| crystal | space group | case | method | remark | result |
|---|---|---|---|---|---|
| RuTi | Pm-3m | Ta on Ru's site | DFT-r2SCAN | not checked against measurements | solution energy of Ta relative to bulk Ta and bulk Ru 2.20 eV |
| Mo(NH2)I2* → Mo(HI)(NH)I* on the Mo/N-terminated β-Mo2N(001) surface | - | - | rev-vdW-DF2 | - | length of the breaking N-H bond in the transition state 2.12 angstrom; iodine-hydrogen distance in the activated complex (bond being formed) 1.67 angstrom; abs(ν_imag) at the TS, rigid slab 399 cm^-1; Q_ads^TS (Bader, net) -0.51 e; ΔZPE‡ (forward) -0.21 eV |
| wurtzite AlN | P63mc | Sc on Al's site next to Y on Al's site, charge -1, spin 1/2, about C1 symmetry, nucleus: Al with 4 N at 1.87 to 1.90 Å, 5.31 Å from the atom with the most spin | DD-PBE0 on HSE06 geometries | the isotropic part lacks core polarization | ²⁷Al isotropic hyperfine coupling constant 24.3 MHz; axial part b of the aluminum-27 hyperfine interaction (A∥ = A_iso + 2b) 1.09 MHz |
| θ-Al2O3 | C2/m | Sc on Al's site next to a vacancy of Al, in the lowest form on its migration path | DFT-HSE06 | a rival form or path lies close; not checked against measurements | relaxation volume ΔV_rel of the -3 charge state, Fermi energy at the valence band edge 6.3 Å^3; trace of the relaxation volume tensor for q = -3, EF at the CBM -15.6 Å^3 |
| Ta2AlC | P6_3/mmc, no. 194 | vacancy-assisted molybdenum migration, on Al's site, paired with a vacancy of Al | PBEsol on r2SCAN geometries | the same calculation in r2SCAN missed its lab check; diffusion in real samples may be far faster | Q with thermal equilibrium vacancies (relative to bulk Al) 4.33 eV |
| reaction of Al(CH3)2Cl with H2O2 to form Al(CH3)(OOH)Cl and CH4 in the gas phase | - | - | PW6B95-D3(BJ)//ωB97X-D3(BJ) | the same calculation in ωB97M-V missed its lab check on activation energies | ΔH‡(298 K) relative to separated reactants on the singlet surface -2.6 kJ/mol |
| bare TiN (100) substrate | - | C atom (in C4H12NSi; bonded to 3 H and C; one of 3 alike) of the adsorbed product of the step SiH2(NHtBu)2 → SiH2(NHtBu)* + NHtBu*, coverage 0.86 per nm² | PBEsol ΔSCF on r2SCAN+rVV10 geometries | not checked against measurements; the program warned about the relaxation's electronic state; the product may have lower forms; the hole is probably overscreened in this small cell | core-level C 1s binding-energy shift (relative to C bonded to 3 H and C in gaseous SiH2(NHtBu)2, after adding the adsorbate-free surface's work function) -1.14 eV |
| oxidative addition reaction RhCl3 + Si2H6 → Rh(SiH3)2Cl3 in the gas phase | - | - | CCSD(T)//ωB97X-D3(BJ) | the same calculation in ωB97M-V missed its lab check on activation energies; a ground state's spin is unsure; one step's saddle wasn't found in DFT; its basis overbinds saddles with such heavy atoms, so the barrier is probably too low | ΔHTS (T = 298 K, triplet, step 2/2, rel. to separated reactants) -77.9 kJ/mol |